RPBE predicts that the (100) surface plane of cubic NiP2 (slab: large) has a *HCOO adsorption energy ΔE from RPBE of -0.39 eV. RPBE gives Cu1 S2 Zn1 (I-42d) (slab: large) (remark: +0.45 eV on another face) a *HCOO adsorption energy ΔE from RPBE of 0.04 eV.